Calculated properties

We ran DFT-r2SCAN on Ga impurity at the bcc-Mo Σ19(116)[1-10] STGB (most stable interstitial site, one solute atom per 0.61 nm²) (remark: this method missed its lab check) and found that its energy change on moving the solute from a substitutional site in bulk Mo to the segregation site is -0.12 eV.
We ran DFT-r2SCAN on hafnium at the coincidence-lattice interface between the (110) face of Mo and the (0001) face of Ru (substituting for Mo 1.2 Å from the interface plane, one solute atom per 1.05 nm², matched at 15:16 surface cells, rotated by 24.7°, Ru strained by 3% and 0.9%) (remark: not checked against measurements; an idealized interface, with no sites tried inside the Ru) and found that its energy change on moving the solute from a substitutional site in bulk Mo to the segregation site is -0.28 eV.
When interfacial Al in the Mo(110)/N-TaN(0001) coincidence interface (N-terminated TaN, WC structure type) (one solute atom per 1.05 nm², matched at 15:14 surface cells, rotated by 0.4°, TaN strained by 1.4% and -0.7%) is calculated with DFT-PBEsol (remark: not checked against measurements; an idealized interface, with no sites tried inside the TaN), the lowest segregation energy, referenced to a substitutional site in bulk Mo (negative values favour segregation) is -0.08 eV.
When tin at the coincidence-lattice interface between the (110) face of Mo and the (0001) face of Ti (one solute atom per 1.05 nm², matched at 15:14 surface cells, rotated by 0.4°, Ti strained by 1.4% and -0.6%) is calculated with DFT-PBEsol (remark: not checked against measurements; an idealized interface, with no sites tried inside the Ti; the partner has distorted; a lower, rearranged form isn't counted), the lowest segregation energy, referenced to a substitutional site in bulk Mo (negative values favour segregation) is -0.64 eV.